DFT results

NaTl2MnBr6 in P-1 by r²SCAN+U+rVV10 shifted to the HSE06 gap => refractive index at 589 nm for light polarized at 41° to a 1.74, n(589 nm) at 8° from c 1.91, index of refraction at 589 nm along a principal axis tilted 55° from b 2.05
Sr2CaV2O8 in R-3m, #166 by r²SCAN shifted to the HSE06 gap => ordinary index n_o at 589 nm (E ⊥ c) 1.99, n_c(589 nm) 2.02
CsAlGeSe3 in Cmcm, #63 by r²SCAN+rVV10 shifted to the HSE06 gap => refractive index n_a at 589 nm 2.94, refractive index along the b axis at 589 nm 2.67, n_c(589 nm) 3.33
CePrO2Te in I4mm by r²SCAN shifted to the HSE06 gap => ordinary index n_o at 589 nm (E ⊥ c) 2.43, n_c(589 nm) 2.32
ScSeO4 in Pc, #7 by r²SCAN shifted to the HSE06 gap => refractive index at 589 nm for light polarized at 50° to a 1.86, refractive index along the b axis at 589 nm 1.87, n(589 nm) at 21° from c 1.90
GdSiBO5 in P31, #144 by r²SCAN shifted to the HSE06 gap => ordinary index n_o at 589 nm (E ⊥ c) 1.71, n_c(589 nm) 1.73
C28H26N4O10S2 in P-1, #2 by r²SCAN+rVV10 shifted to the HSE06 gap => index of refraction at 589 nm along a principal axis tilted 33° from b 1.60, refractive index at 589 nm for light polarized at 47° to a 1.95, n(589 nm) at 35° from c 2.68
PdTeO4 in C2/c, #15 by r²SCAN shifted to the HSE06 gap => n(589 nm) at 41° from c 2.24, refractive index along the b axis at 589 nm 2.29, refractive index at 589 nm for light polarized at 44° to a 2.49
KGeNbO5 in C2/c by r²SCAN shifted to the HSE06 gap => n(589 nm) for E ⊥ bc 1.95, refractive index along the b axis at 589 nm 1.98, n_c(589 nm) 2.10
lead sulphate (PbSO4) in Pnma, #62 by r²SCAN shifted to the HSE06 gap + spin-orbit coupling => refractive index n_a at 589 nm 1.88, refractive index along the b axis at 589 nm 1.89, n_c(589 nm) 1.88 [experimental value: refractive index 1.8823 (anglesite, at 589 nm, single value), refractive index 1.85 (at 589 nm, single value for anisotropic crystal)]
SrRuO4Cl in P-1, #2 by r²SCAN shifted to the HSE06 gap => n(589 nm) at 49° from c 1.66, index of refraction at 589 nm approximately perpendicular to the bc-plane 1.91, index of refraction at 589 nm along a principal axis tilted 37° from b 2.13
Mg2P2Se6 in R-3, #148 by r²SCAN+rVV10 shifted to the HSE06 gap => ordinary index n_o at 589 nm (E ⊥ c) 2.81, n_c(589 nm) 2.40
TlTa(PO4)2 in P-3m1, #164 by r²SCAN shifted to the HSE06 gap => ordinary index n_o at 589 nm (E ⊥ c) 1.79, n_c(589 nm) 1.80
FeGa2O4 in I41/amd, #141 by r²SCAN+U shifted to the HSE06 gap => ordinary index n_o at 589 nm (E ⊥ c) 1.98, n_c(589 nm) 1.96
Cs2(HTe)(SeH) in Pm, #6 by r²SCAN+rVV10 shifted to the HSE06 gap => refractive index at 589 nm for light polarized at 45° to a 1.87, n(589 nm) at 27° from c 1.89, refractive index along the b axis at 589 nm 1.89
Cs2LaUSe4 in P2/m, #10 by r²SCAN+rVV10 shifted to the HSE06 gap => refractive index along the b axis at 589 nm 1.98, refractive index at 589 nm for light polarized at 4° to a 2.13, n (λ = 589 nm, E nearly ⊥ ab) 2.27